Computed values

According to HSE06 on r2SCAN geometries, the metal atom (of those within 4 Å) whose 1s level changes most at interstitial H (charge +1) in amorphous InGaZnO4 (remark: such values missed their lab check, which had only other elements; a learned potential made the glass; some sites include a lasting rearrangement of the glass) has a 11-site mean of the magnitude of C_Q = eQV_zz/h for In-115 where the atom in question is In of 267 MHz, a min. absolute ¹¹⁵In QCC (C_Q, 11 In sites) of 221 MHz, a highest absolute value of C_Q(¹¹⁵In) across 11 sites occupied by indium of 358 MHz, a 1σ scatter of absolute ¹¹⁵In C_Q values over 11 sites occupied by In of 39 MHz, an average absolute ¹¹⁵In quadrupole coupling constant C_Q for the 7 sites where In is bonded to 5 O of 262 MHz and an average absolute ¹¹⁵In quadrupole coupling constant C_Q for the 4 sites where In is bonded to 6 O of 274 MHz.